Si adatom layer on the (10-15) face of ruthenium, in-plane cell area 1.35 nm²
functional: optB88-vdW//rev-vdW-DF2
remark: at best metastable in rev-vdW-DF2
mean reaction energy per adsorbate for forming the adlayer from SiH4(g) and H2(g), at 23.6 nm⁻²: -0.40 eV

gaseous HfMe⁻, triplet, anion of: methylhafnium
functional: ωB97X-D3(BJ)
remark: more diffuse functions might bind the anion more; the ion is at best metastable
Hf–C distance: 2.250 angstrom

gaseous MoOBr, name: bromooxomolybdenum
functional: r2SCAN-D4//ωB97X-D3(BJ)
remark: not checked against measurements; a ground state's spin is unsure
electron affinity (adiabatic): 1.30 eV
VDE (anion): 1.31 eV

amorphous ternary oxide containing indium and zinc in a mole ratio of 1 to 2, O atom (bonded to 3 Zn; 3.07 Å from the defect) at interstitial H (charge -1; as a hydroxyl; nearest metals Zn at 2.5 Å, Zn at 2.5 Å, Zn at 2.7 Å, In at 2.9 Å and Zn at 3.1 Å)
functional: r2SCAN meta-GGA
remark: not checked against measurements; a learned potential made the glass; it may ionize in a larger cell; metals trap two of the electrons, and in HSE06 such forms are almost never as stable as charge +1; includes a lasting rearrangement of the glass; without the cell's charged background, about 0.2 eV higher per unit of positive charge; with the core hole its sign may differ
initial-state ΔBE(O 1s) vs. the O mean in the defect-free film: -0.31 eV
O 1s BE shift (initial state only, same atom, defective minus pristine): -0.02 eV

gas-phase reaction cyclo[C(CH3)(SiH3)CHCHCHCH] → cyclo[CH(CH3)CHCHCHCH] + SiH2
functional: ωB97M-V
remark: this method missed its lab check on main-group barriers
ΔH‡(298 K), single step: 286.7 kJ mol⁻¹
Eyring activation entropy at 298 K and 1 bar (single step): 14 J/(mol K)

AlN(0001) with three NH2 and one NH3 per four surface Al atoms, reaction N-H* + Ru(PhEt)(Et-chd) → N-Ru(Et-chd)(PhEt·H)* (Ru(PhEt)(Et-chd) = (1-ethyl-1,4-cyclohexadiene)(ethylbenzene)ruthenium), A = 1.00 nm² per cell
functional: rev-vdW-DF2//r2SCAN+rVV10
remark: r2SCAN+rVV10 missed its lab check on barriers; a lower path may exist; crowded by its periodic images; the polar slab has an unscreened field
activation barrier relative to the adsorbed state: 3.10 eV
apparent activation energy relative to the separated reactants: 2.29 eV

MnP-type NiSi [Pnma], Mn on Ni's site next to a vacancy of Ni, in the lowest form on its migration path
functional: DFT (PBEsol)
remark: a rival form or path lies close; not checked against measurements
V_rel: -3.2 Å³

vacuum-separated HfO2 (111) slab containing 5 cation planes and constructed from the non-centrosymmetric orthorhombic structure (space group Pca2_1), [001] polar axis, nitrogen replacing surface oxygen, 1 × (2 N for 3 O) per face per 45 Å²
functional: PBEsol on r2SCAN+rVV10 geometries
remark: not checked against measurements
ΔE_bulk of the parent phase relative to the m-phase (P21/c): 60.0 meV per cation
ΔE_vac (P+ surface minus P− surface): -0.69 eV

amorphous In-Ga-Zn oxide (In:Ga:Zn = 2:3:1), O atom (of a hydroxyl; neighbours Ga at 2.01 Å (which has 5 O), Zn at 2.05 Å (5 O), Ga at 2.14 Å (5 O); H at 1.000 Å; 1.0 Å from the defect) at interstitial H (charge -1; as a hydroxyl; nearest metals Zn at 2.5 Å, Ga at 2.5 Å, Ga at 2.6 Å, Ga at 2.8 Å and Ga at 3.2 Å)
functional: r2SCAN ΔSCF
remark: a learned potential made the glass; metals trap two of the electrons, and in HSE06 such forms are almost never as stable as charge +1; without the cell's charged background, about 0.2 eV higher per unit of positive charge
O 1s XPS binding energy shift vs. the mean over O atoms in the defect-free film: 1.25 eV

L10 NiZn
functional: RPBE//rev-vdW-DF2
remark: not checked against measurements
formation enthalpy at 298 K including harmonic vibrational contributions: -0.234 eV/atom

cleavage of the Si–Si bond in the Si cluster model Si(SiH3)F2-SiH3 by NH3 in water, with 3 extra explicit water molecules and 1 M etchant, via an associative route
functional: ωB97M-V/SMD//B3LYP-D4
remark: this method missed its lab check
overall free-energy barrier ΔG‡ (25 °C, largest climb from the reactants or any earlier minimum, even an off-pathway one): 107.5 kJ mol⁻¹
common logarithm of the transition-state theory (TST) rate per bond per second in 1 molar etchant at 25 °C: -6.0
dilute-limit log k at 25 °C (k = second-order Eyring rate constant per bond in M⁻¹ s⁻¹): -3.1

gas-phase reaction Si(iPr)(NMe2)3 → SiH(NMe2)3 + propene
functional: transition-state theory on PBE0-D3(BJ)
remark: not checked against measurements
log10 k∞ (s⁻¹) at 200 °C: -25.6
log10 k∞ (s⁻¹) at 300 °C: -18.9
log10 k∞ (s⁻¹) at 400 °C: -14.2

Lu-substituted wurtzite AlN (16.7% cation-site substitution), (0001) layer under equibiaxial strain of +3%, one Al40Lu8N48 special quasi-random cell, domain-wall-free polarity inversion through the h-BN-like layered structure
functional: HSE06 on r2SCAN+rVV10 geometries
calculated band gap (at the transition state): 3.42 eV

bare copper(111), aniline adsorbed, A = 0.88 nm² per cell
functional: transition-state theory on rev-vdW-DF2//r2SCAN+rVV10
remark: this method missed its lab check on desorption
Arrhenius desorption activation energy of the intact molecule at 250 °C: 0.76 eV
decadic logarithm of the molecular desorption rate constant in s⁻¹ at 150 °C: 8.1
decadic logarithm of the molecular desorption rate constant in s⁻¹ at 250 °C: 9.8
decadic logarithm of the molecular desorption rate constant in s⁻¹ at 350 °C: 11.0
decadic logarithm of the molecular desorption rate constant in s⁻¹ at 450 °C: 11.8

surface reaction MoCl5(ads) + H(ads) → MoCl4(ads) + HCl(ads) on Mo(321)
functional: rev-vdW-DF2
remark: this method puts whole depositions too far uphill
reaction energy for separately adsorbed reactants and products: 1.61 eV

α-quartz SiO2 [P3221], Mg on Si's site next to a vacancy of O, charge 0, atom: O with 3 Si at 1.77 to 1.82 Å, 1.8 Å from the defect
functional: r2SCAN meta-GGA
ground-state Bader charge of O: -1.66 e
Bader charge difference Δq of O (defective minus pristine crystal): -0.04 e

amorphous Al2O3 with 7.2 OH per nm², reaction [C2H3O2]* + Mo(cht)(CO)3 → [C2H3O2]Mo(cht)(CO)2* + CO (Mo(cht)(CO)3 = tricarbonyl(cycloheptatriene)molybdenum) at a full inhibitor layer of acetic acid (bound by AcOH + OH* → C2H3O2* + H2O; 5.4 per nm²), less one molecule per cell,, 1.11 nm² cell, gas at 10 Pa
functional: transition-state theory on ωB97M-V//r2SCAN+rVV10
remark: not checked against measurements; from a constrained structure, not a true saddle; one patch of a glass that a learned potential made; the reference layer relaxed to a lower form; the slab has a lower form; with estimated vibrations
Arrhenius activation energy of the surface reaction starting from the adsorbed state at 250 °C: 1.74 eV
log10 of the first-order rate constant for reaction of the adsorbed species, in s⁻¹, at 250 °C: -4.9
base-10 logarithm of the reverse rate coefficient in s⁻¹ at 250 °C: 3.9
log10 γ (γ = reaction probability per collision) at 250 °C: -14.6

isolated neutral Mo–Ir atom pair, lowest state found, repulsive part of V(R), classical collision of moving Mo with stationary Ir, lab-frame projectile energy
functional: scalar-relativistic r2SCAN
remark: not checked against measurements
Sn at 150 eV: 321 eV Å²
Sn at 450 eV: 658 eV Å²
Sn at 1499 eV: 1310 eV Å²
Sn at 4498 eV: 2210 eV Å²

tantalum [Im-3m], substrate-free layer, 1.15 nm thick, parallel to the (111) plane, 12 ML, T = 300 K, I ∥ [10-1]
functional: PBEsol + non-self-consistent spin-orbit coupling on rescaled r2SCAN geometries
remark: not checked against measurements; functionals differ widely on its moments
ballistic conductance per unit width at E − EF = -0.2 eV: 10.0 G₀/nm
ballistic conductance per unit width at E − EF = -0.1 eV: 8.46 G₀/nm
ballistic conductance per unit width at E − EF = +0.1 eV: 6.33 G₀/nm
ballistic conductance per unit width at E − EF = +0.2 eV: 7.09 G₀/nm

low-density amorphous InGaZnO4 (4.75 g/cm³), O atom (bonded to 1 In, 1 Ga and 1 Zn; 3.89 Å from the defect) at an O vacancy holding two H (charge 0; as two H on metals; the missing O was bonded to 1 In and 3 Zn; nearest metals Zn at 1.9 Å, In at 2.0 Å, Zn at 2.1 Å, Zn at 2.9 Å and Zn at 3.1 Å)
functional: r2SCAN meta-GGA
remark: not checked against measurements; a learned potential made the glass; with the core hole its sign may differ
initial-state ΔBE(O 1s) vs. the O mean in the defect-free film: 0.09 eV
O 1s BE shift (initial state only, same atom, defective minus pristine): -0.38 eV

hexagonal ZnO (P63mc) in which Mg substitutes for 1.39% of the Zn (dopant concentration 5.9×10²⁰ cm⁻³), regularly spaced neutral dopants, constrained to the pristine r2SCAN cell, no SO coupling
functional: TASK on r2SCAN geometries
remark: the same calculation in HSE06 missed its lab check
calculated ΔEg on doping (host-like band edges): 0.040 eV

excess In atom in non-crystalline Ta4N5, atom relaxed after insertion at the largest voids, unweighted mean over sites
functional: PBEsol on r2SCAN geometries
remark: not checked against measurements; a learned potential made the glass; the glass settled further at some sites
dissolution energy relative to bulk In: 1.45 eV

diamond-cubic germanium, Sn at a substitutional site paired with N at a substitutional site, at the measured lattice, charge +1, atom: Ge with 1 N at 2.09 Å and 3 Ge at 2.49 to 2.52 Å, 2.1 Å from the defect
functional: r2SCAN meta-GGA
ground-state Bader charge of Ge: 0.37 e
Bader charge difference Δq of Ge (defective minus pristine crystal): 0.37 e

cubic calcium fluoride, V_F-mediated Cl_F diffusion, path: the lowest for long-range travel, charge +1
functional: r2SCAN meta-GGA
remark: not checked against measurements
migration barrier at a hydrostatic volumetric strain of -1.5%: 0.538 eV
migration barrier at a hydrostatic volumetric strain of +1.5%: 0.473 eV
lowest migration barrier over all orientations under -2% biaxial strain in the (001) plane: 0.543 eV
lowest migration barrier over all orientations under +2% biaxial strain in the (001) plane: 0.483 eV
Em under [110] uniaxial stress at -1% strain (most favourable orientation): 0.516 eV
Em under [110] uniaxial stress at +1% strain (most favourable orientation): 0.512 eV

isolated neutral Be–Co atom pair, lowest state found, impact parameter b = 0, vs. Ecm
functional: scalar-relativistic ωB97M-V
remark: not checked against measurements
r_min at 1000 eV: 0.2897 angstrom
r_min at 3000 eV: 0.175 angstrom

gas-phase dissociative ionization e⁻ + Co(EtCp) → Co + EtCp⁺ + 2 e⁻
functional: r2SCAN-D4//ωB97X-D3(BJ)
remark: not checked against measurements; a ground state's spin is unsure
thermochemical threshold at 0 K: 10.50 eV

near-interface Si dangling bond with two Si and one O back-bonds at SiO2 on Si-strained Si0.75Ge0.25(001), 0.7 Å into the Si0.75Ge0.25 from interface 2, total charge 0, reaction: Si-H + H′2 → Si-H′ + HH′
functional: HSE06 + transition-state theory with a kT/h prefactor
remark: one path at one site in one model; this method missed its lab check
log10(kf/s⁻¹) with zero-point energy correction at 125 °C: -4.5
log10(kf/s⁻¹) with zero-point energy correction at 400 °C: 2.8

bare C54-TiSi2(001), surface Si atom (bonded to 2 Si and 4 Ti, and to S of the adsorbate; 0.1 Å above the adsorbate-free surface's top heavy atom) beside reacted H2S (split into SH (on Si and Ti) and H (on Si and Ti)), coverage 0.64 per nm²
functional: RPBE ΔSCF on r2SCAN+rVV10 geometries
remark: its lab check passed, but had no case like this; the thin slab distorts; the surface is metastable, as it has a lower form; other products may be lower
Si 2p3/2 binding energy (referenced to the Fermi level, calibrated to one measured line): 99.70 eV
Si 2p3/2 relative binding energy (substrate line set to zero): 0.62 eV

β-Si3N4(0001) with 6.0 Cl and 6.0 NH per nm², butanethiol adsorbed, 1.50 nm² cell, gas at 10 Pa
functional: transition-state theory on HSE06-D3(BJ)//r2SCAN+rVV10
remark: not checked against measurements
lg θeq for molecular adsorption at 250 °C, with no reactions considered: -9.0

elementary step SiH2N(CH3)2* → N(CH3)2* + SiH2* on Ni-terminated δ-phase Ni2Si(100) (b < a < c setting)
functional: r2SCAN+rVV10//rev-vdW-DF2
remark: not checked against measurements
reaction energy for separately adsorbed reactants and products: 0.61 eV

CH3 dissociation into CH2 and H on Al3Sc(111)
functional: non-spin-polarized r2SCAN+rVV10//rev-vdW-DF2
remark: the same calculation in rev-vdW-DF2 missed its lab check; these minima needn't be the lowest
forward barrier height from the neighboring reactant-side minimum to the saddle point: 1.016 eV
reverse barrier from the local minimum just after the transition state: 1.323 eV

C40 TaSi2(0001) / 7 atomic planes of N-terminated rock-salt TiN(111) / C40 TaSi2(0001) junction, stack listed bottom to top, 3:7:3 surface unit cells, maximum strain 3%, twist between close-packed rows of successive crystals 17° then 17°
functional: PBEsol with spin–orbit coupling + Landauer transport
remark: the same calculation in r2SCAN missed its lab check on sharp joins of pure metals; an idealized interface
AR: 5.82 fΩ m²
mean electron reflectance: 67.0 %
Landauer conductance divided by cross-sectional area: 0.1152 ×10¹⁵ S/m²